Calculated properties

According to LDA, AgCu2Sn [I-4m2] (on the lattice of AgCu2Al) has a density of states within about 0.2 eV of the Fermi level of 0.226 states/eV per atom and a mean Fermi velocity of 10.97 10⁵ m/s. At the HSE06 level, orthorhombic PdPtHf₂ [Amm2, #38] shows a formation energy of -1.04 eV per atom. According to HSE06, tetragonal SnAuCo [I4/mmm, #139] has a theoretical band gap of 0.00 eV. According to r²SCAN, TaAs [I41md] has a volume of 17.3 Å³ per atom. According to PET-OMat-S (machine-learned potential), rhombohedral PbBaSe₂ [R-3m, #166] has a bulk modulus of 41 GPa. At the TM level, trigonal Zn₅CaTe₆ [P-31m, #162] shows a formation energy of -0.35 eV per atom. At the PBEsol level, triclinic Al₂Sr₂Si₂P₃N₃ [P1, #1] shows an electron effective mass of 0.46 electron masses. At the PET-OMAD-S (machine-learned potential) level, orthorhombic SnMg₄Se₅ [Immm, #71] shows a shear modulus (Hill average) of 35.16 GPa, a Young's modulus (Hill average) of 87.78 GPa, a Poisson's ratio (Hill average) of 0.248, a longitudinal speed of sound in a polycrystal of 4.724 km/s, a transverse speed of sound in a polycrystal of 2.734 km/s and an elastic Debye temperature of 324.6 K. According to DD-RSH-CAM, trigonal SnSSe [P3m1, #156] has a theoretical smallest direct gap of 1.980 eV. At the HISS level, tetragonal Al₂PtNb [P4/mmm, #123] (-0.75% uniaxial strain along [001]) shows a volume of 15.4 Å³ per atom. At the r2SCAN+D3(BJ) level, LuSeF [P-6m2] shows a mean electronic relative permittivity of 6.051, a long-wavelength refractive index (mean over directions) of 2.460 and a birefringence (extraordinary less ordinary index) of 0.043. According to LDA, rock-salt HgS has a density of states within about 0.2 eV of the Fermi level of 0.443 states/eV per atom and a mean Fermi velocity of 6.105 10⁵ m/s. According to PET-MAD-S 1.6 (machine-learned potential), trigonal In₅AlAs₃Bi₃ [P3m1, #156] has an elastic constant C44 of 19.94 GPa, a Poisson's ratio (Hill average) of 0.295, a longitudinal speed of sound in a polycrystal of 3.430 km/s, a transverse speed of sound in a polycrystal of 1.849 km/s and an elastic Debye temperature of 193.3 K. According to WC, orthorhombic MgB₂C₂ [Pnnm, #58] (at 10 GPa) has a volume of 8.5 Å³ per atom. At the PET-MAD-S 1.6 (machine-learned potential) level, W3TiRh2 [Fmm2] shows a formation energy of -0.02 eV per atom. According to evGW@r2SCAN, tetragonal HgK₂Se₂ [I4/mmm, #139] has a theoretical smallest direct gap of 4.132 eV.